DFT (PBE) predicts that V2Ti5C2N5 [R3m] ((0001) in-plane biaxial strain of +3%) has an a of 3.086 Å, a c lattice constant of 50.23 Å, a crystal density of 5.232 g/cm3, a mean distance to the closest neighbouring atom of 2.132 Å, a shortest N–neighbor distance in the first coordination shell of 2.111 Å and a maximum first-shell N–neighbour separation r_max of 2.190 Å.
rev-vdW-DF2 predicts that AlIn2B3N6 [P-6] has a volume per atom of 12.8 Å^3/atom.
DFT (PBEsol) predicts that TiZrSi2 [Pmc2_1] has an E_f of -0.90 eV per atom.
r2SCAN meta-GGA predicts that AlIn3Sc3N7 [Cm] ((001) in-plane biaxial strain of +3%) has a maximum first-shell Al–neighbour separation r_max of 2.330 Å and a lattice strain Δd/d_0 of the (001) planes of -1.441 %.
In the lab, unstrained LiCl (NaCl structure, Fm-3m) shows a band gap of 9.3 eV. PBE+D3(BJ) predicts that LiCl [Fm-3m] (in the LiBr lattice) has a computed lowest direct band-gap energy E_dir of 5.587 eV.
DFT (PBEsol) predicts that Nb3PbBa2O9 [P4/mmm] has a DOS within ~0.4 eV of E_F of 0.272 states/eV per atom.
DFT (PBE) predicts that NiCoFe14 [Cmmm] has an a of 5.688 Å, a cell parameter along the b axis of 8.056 Å, a c lattice constant of 8.060 Å, a crystal density of 8.088 g/cm3, a mean distance to the closest neighbouring atom of 2.459 Å and a shortest Co–neighbor distance in the first coordination shell of 2.449 Å.
MACE-MPA-0 (machine-learned potential) gives ZnMgO2 [Pmn2_1] (-1% uniaxial strain parallel to [010]) a strain energy E_s of 0.467 meV atom⁻¹ and a uniaxial stress (tension positive) of -1.220 GPa.
PBE+D3(BJ) predicts that Bi2Zn [I4/mmm] has a volume per atom of 25.6 Å^3/atom.
MACE-MPA-0 (machine-learned potential) gives WO3 [Cmcm] ([001], [100] shear strain component = +1.5%) (remark: without LO-TO splitting) a highest Γ-point phonon frequency of 867 cm^-1.
DFT-LDA gives TiSn3S5Se3 [P3m1] (+2.4% uniaxial strain along [1-100]) (remark: doubtful: the cells may differ in a second way, such as a distortion that only some of them made, so their differences needn't come from the stated change) a computed lowest direct band-gap energy E_dir of 0.272 eV.
r2SCAN meta-GGA predicts that KP2 [Fd-3m] (remark: doubtful) has a DOS within ~0.2 eV of E_F of 0.787 states/eV per atom.
DFT (PBE) predicts that NbTa2Hf3C6 [C2/m] ((001) in-plane biaxial strain of -1%) has a DOS within ~0.4 eV of E_F of 0.279 states/eV per atom, a strain energy E_s of 4.371 meV atom⁻¹ and a mean in-plane normal stress in the tension-positive convention of -5.940 GPa.
HSE06@PBE predicts that SnSi5C6 [P3m1] (-1.5% uniaxial strain parallel to [11-20]) has a computed bandgap energy of 1.37 eV.
PET-MAD-S 1.6+D3(BJ) (machine-learned potential) gives a freestanding sheet of BiScSb2Se2Te4 (uniaxial strain ε_xx = +1.5%, x ∥ shortest lattice vector) a strain energy E_s of 1.175 meV atom⁻¹ and a 2D uniaxial stress σ (positive in tension) of 0.807 N/m.
r2SCAN meta-GGA predicts that Pd4GeSi3 [Pm] (remark: doubtful: it includes the strain energy of another functional's geometry) has an E_f of -0.48 eV per atom.
Experimentally, unstrained TiO2 (anatase, I41/amd) has a hole mass of 0.8 m_e. DFT (PBEsol) gives rutile TiO2 ([001], [100] shear strain component = +1.5%) an orientationally averaged effective hole mass (harmonic average) of 2.917 m_0, a strain energy E_s of 0.858 meV atom⁻¹ and a shear stress σ_s of 1.780 GPa.
DFT (PBE) predicts that GaAlO3 [Pm-3m] has a DOS within ~0.2 eV of E_F of 0.456 states/eV per atom.
DFT (PBE) gives BaPI [Cc] a shortest I–neighbor distance in the first coordination shell of 2.631 Å and a maximum first-shell I–neighbour separation r_max of 2.631 Å.
r2SCAN meta-GGA gives a freestanding sheet of SnSrF2I2 an average in-plane Young's modulus of the sheet of 49.89 N/m.
PBE+U predicts that CrCuK3O4 [Cmcm] has an E_f of -1.57 eV per atom.
DFT (PBE) predicts that SnGe4S2Se3 [R3m] has a single-crystal elastic constant C33 of 34.09 GPa, a single-crystal elastic constant C44 of 25.50 GPa, a Poisson's ratio (Hill) of 0.241, a polycrystalline longitudinal elastic wave velocity v_l of 3.623 km/s, a speed of sound (shear waves, polycrystal) of 2.116 km/s and a Debye temperature from elastic wave velocities of 243.1 K.
DFT-LDA predicts that Ti2GaAl [Cmmm] (+1.5% biaxial strain in the (100) plane, other dimensions held) has a DOS within ~0.2 eV of E_F of 0.861 states/eV per atom and a Fermi-surface average of v_F of 3.143 10⁵ m/s.
DFT (PBE) predicts that FeCoF4 [Cmmm] has a volume per atom of 12.3 Å^3/atom.